Computed values

crystal & case & method & remark & result \\
\hline
ligand redistribution Rh(CH2CHCH2)(CO)2(g) + SiCl(CH3)3(g) → RhCl(CO)2(g) + Si(CH2CHCH2)(CH3)3(g) & - & PBE0-D3(BJ)//ωB97X-D3(BJ) & not checked against measurements & enthalpy of the singlet transition state for step 2 of 2 relative to the separated reactants at 298 K 109.6 kJ mol⁻¹ \\
gas-phase ligand exchange Ir(acac)(cod) + Al(CH3)2Cl → Ir(cod)Cl + Al(acac)(CH3)2 & acac: acetylacetonate, cod: 1,5-cyclooctadiene & ωB97M-V//ωB97X-D3(BJ) & not checked against measurements; one step's saddle wasn't found in DFT & enthalpy of the singlet transition state for step 2 of 2 relative to the separated reactants at 298 K -85.3 kJ mol⁻¹ \\
the gas-phase reaction Ti(N(CH3)2)4 + Si(NH2)4 → Ti(N(CH3)2)3(NH2) + Si(NH2)3(N(CH3)2) & second reactant: a molecular model of an amino group; surface modeled: silicon nitride & ωB97M-V//ωB97X-D3(BJ) & not checked against measurements; DFT didn't confirm the whole path; a lower saddle may exist & enthalpy of the singlet transition state for step 2 of 2 relative to the separated reactants at 298 K 31.3 kJ mol⁻¹ \\
gas-phase insertion MoH2(EtCp)2 + SiH2 → MoH(EtCp)2(SiH3) & - & ωB97M-V//ωB97X-D3(BJ) & this method missed its lab check on activation energies & enthalpy of the singlet transition state for step 2 of 2 relative to the separated reactants at 298 K -75.4 kJ mol⁻¹ \\
VOCl3 + BCl3 → V(BCl2O)Cl4 (addition, gas phase) & - & PBE0-D3(BJ)//ωB97X-D3(BJ) & not checked against measurements & enthalpy of the singlet transition state for step 2 of 2 relative to the separated reactants at 298 K 44.4 kJ mol⁻¹ \\
the gas-phase ligand exchange ReF6 + BH3 → ReHF5 + BH2F & - & PBE0-D3(BJ)//ωB97X-D3(BJ) & not checked against measurements; strong spin-orbit coupling is left out & ΔH≠ at T = 298 K, doublet spin surface, step 2 of 2, relative to separated reactants -39.7 kJ mol⁻¹ \\
MoOCl3 + BCl3 → Mo(BCl2O)Cl4 (addition, gas phase) & - & CCSD(T)//ωB97X-D3(BJ) & not checked against measurements; its basis overbinds saddles with such heavy atoms, so the barrier is probably too low & ΔH≠ at T = 298 K, doublet spin surface, step 2 of 2, relative to separated reactants -4.9 kJ mol⁻¹ \\
gas-phase oxidative addition of HI to RuCl2(CO)2 to form RuHCl2I(CO)2 & - & PW6B95-D3(BJ)//ωB97X-D3(BJ) & the same calculation in ωB97M-V missed its lab check on activation energies; one step's saddle wasn't found in DFT & enthalpy of the singlet transition state for step 1 of 2 relative to the separated reactants at 298 K 55.9 kJ mol⁻¹ \\
ligand redistribution ReCl5(g) + Al(CH3)3(g) → Re(CH3)Cl4(g) + Al(CH3)2Cl(g) & - & PBE0-D3(BJ)//ωB97X-D3(BJ) & not checked against measurements; a far lower saddle may exist; strong spin-orbit coupling is left out & ΔHTS (T = 298 K, triplet, step 2/2, rel. to separated reactants) -66.9 kJ mol⁻¹ \\